Calculated properties

According to HSE06, the (Li_Ga–Al_Ga) defect complex in beta-Ga2O3 (charge -1, spin 1/2, on the Ga site with 4 O at a mean 1.84 Å and the Ga site with 6 O at a mean 2.00 Å, about C1 symmetry, nucleus: O with 2 Ga at 1.78 to 1.84 Å and 1 Li at 1.83 Å, 2.94 Å from the atom with the most spin) has a local p-channel spin population (PAW-sphere projection) of 0.016 electrons.

According to r2SCAN+rVV10//rev-vdW-DF2, CH2N* → HCN* + H*, Al/Cu-terminated θ-CuAl2(101) (remark: not checked against measurements) has a reaction energy with each species adsorbed separately of 0.42 eV.

At the PBEsol with a finer k-mesh on r2SCAN+rVV10 geometries level, a short-circuited W(110)/ZrO2(001)/W(110) capacitor with a polar Pca2_1 film (8 cation planes thick, bcc W strained to fit the film, abrupt single-domain model, polarization counted from cubic fluorite, with 1 O added for each outermost cation at its top interface, at the bottom electrode) (remark: the same calculation in r2SCAN+rVV10 missed its lab check; includes any change in the interface's bonding) shows an electron barrier with polarization pointing away from the electrode minus that with it pointing toward the electrode of -0.40 eV.

At the r2SCAN+rVV10 level, the reaction O-Si(SiCl3)Cl2* + iPrOH → O-Si(SiCl3)Cl(OiPr)* + HCl (co-reactant's ligand exchange; following O-H* + Si2Cl6 → O-Si(SiCl3)Cl2* + HCl; the grafted Si is bonded to one O of the surface; SiCl3 = trichlorosilyl) on OH-terminated α-cristobalite SiO2(101) with 4.9 OH nm⁻² as single silanols (lateral cell size 1.63 nm²) (remark: not checked against measurements) shows an energy change on reactant adsorption (adsorbed minus separated) of -0.90 eV, an E_rxn (non-interacting reactants to non-interacting products) of -0.36 eV, an energy change on going from infinitely separated reactants to surface-bound products, before any desorb of -0.86 eV and an energy change on desorption of the product molecule (adsorbed → gas) of 0.49 eV.